{"formula": "Ta₃SBr₇", "sg": "Cm", "case": "uniaxial strain ∥ [010]: +3%", "xc": "r²SCAN+D3(BJ)", "50th-percentile optical transition energy [eV]": 5.309, "strain energy [meV per atom]": 6.509, "σ_uniaxial (tensile > 0) [GPa]": 2.735}
{"formula": "LiYbGa", "sg": "P-6m2", "xc": "SCAN", "density of states within about 0.2 eV of the Fermi energy [states/eV per atom]": 0.630}